Calculated properties

[r2SCAN] Sc2Rh3Cd2 [I4/mmm], (001) surface (remark: on (001), O next to Cd, H to Rh): r2SCAN H2O(g) dissociative chemisorption barrier = 0.79 eV, ΔE‡_diss(H2O*, r²SCAN) = 1.04 eV, transition-state (TS) energy for H2O splitting at the r2SCAN level = 0.79 eV, E_FS(H2O dissociation, adjacent fragments, r²SCAN) = 0.06 eV
[r2SCAN] Mg2Ti3O8 [P4_332]: bulk modulus B = 131 GPa
[r2SCAN] Sc2AlN [P6_3/mmc]: elastic shear modulus = 83 GPa, Young's modulus E = 201 GPa
[HSE06] Zr2GeTe2 [P-3c1]: theoretical band-gap energy = 0.00 eV
[r2SCAN] Lu2TiTa2Si4 [P21]: ΔE_f = -0.84 eV per atom
[r2SCAN] skutterudite-type NiP3 (110) surface, no spin: surface energy γ = 0.90 J/m2
[HSE06, as a correction to r2SCAN+rVV10] Cs2PrTe2Br (01-12) surface [P-3m1], against: GaAs (remark: 4f levels left out): E_vac − E_VBM (HSE06) = 4.60 eV, electron affinity (EA) from the HSE06 hybrid functional = 2.41 eV
[r2SCAN] Li3ScHfO5 [Cm]: mean atomic volume = 10.2 Å³ per atom